Computed values

| crystal | space group | system | functional | remark | result |
|---|---|---|---|---|---|
| Al2Bi2BaO7 | #155 | biaxially strained by +0.75% in the (0001) plane | r²SCAN | - | lowest ω_opt(Γ) (< 0 if imaginary) 32.39 cm⁻¹ |
| BiCaPO6 | #149 | - | r²SCAN | - | electron effective mass m* 0.50 m_0 |
| Sn2Sr4TeSe5 | #12 | at the lattice parameters of Ca4Sn2TeSe5 | MACE-MPA-0 (machine-learned potential) | without LO-TO splitting | maximum zone-center phonon frequency (no LO-TO splitting) 195 cm⁻¹ |
| AuMnTiHf | #99 | - | PET-OMat-S (machine-learned potential) | - | shear modulus (VRH average) 40.81 GPa; Young's modulus (Voigt–Reuss–Hill average) 112.1 GPa; C11 236.1 GPa; C12 80.35 GPa; C13 125.9 GPa; C33 197.3 GPa |
| GaPOS3 | P1 | -2.4% uniaxial strain along [001] | GW (G0W0 from HSE06) | - | calculated E_g 5.1 eV |
| Pd2CuCo9 | #71 | - | MACE-MPA-0 (machine-learned potential) | - | atomic volume 12 Å3/atom |
| ZnMgNaKP2 | #25 | - | mBEEF | - | ΔH_mix relative to KNaMg2P2 (P4mm) and KNaZn2P2 (P4mm) -7.956 meV/atom |
| Ag2Sr2S2Se | #12 | - | r2SCAN+D3(BJ) | doubtful: it includes the strain energy of another functional's geometry | formation energy -1.4 eV per atom |
| ErSF | P4/nmm | - | WC | not the ground state | density of electronic states g(E) within roughly 0.2 eV on either side of the Fermi level 5.535 states/eV per atom; spin polarization near the Fermi level -98.09 %; highest spin moment of any atom 2.719 μ_B |
| GaAl4N5 | #71 | -3.6% equibiaxial strain in (001), other strain components zero | r2SCAN+D4 | without LO-TO splitting | maximum zone-center phonon frequency (no LO-TO splitting) 858 cm⁻¹ |
| ZrTi2VGe2 | P4mm | - | PBEsol | - | formation energy -0.5 eV per atom |
| RuMnNbTi | #35 | - | PBEsol | - | density of electronic states g(E) within roughly 0.4 eV on either side of the Fermi level 0.400 states/eV per atom |